First-principles data

- neutral N atom interacting with a neutral As atom in vacuum, lowest electronic state found, classical scattering, repulsive part of the potential, N projectile on a stationary As target, lab-frame energy: scalar-relativistic r2SCAN (remark: not checked against measurements) nuclear stopping cross section (at 119 eV) 75.5 eV Å², nuclear stopping cross section (at 356 eV) 129 eV Å², nuclear stopping cross section (at 1187 eV) 198 eV Å², nuclear stopping cross section (at 3561 eV) 260 eV Å²
- an isolated pair of neutral O and La atoms, lowest electronic state found, classical scattering by the repulsive part of the potential, La striking O at rest, by laboratory energy: scalar-relativistic r2SCAN (remark: not checked against measurements) nuclear stopping cross section (at 968 eV) 534 eV Å², nuclear stopping cross section (at 2905 eV) 1020 eV Å², nuclear stopping cross section (at 9682 eV) 1670 eV Å²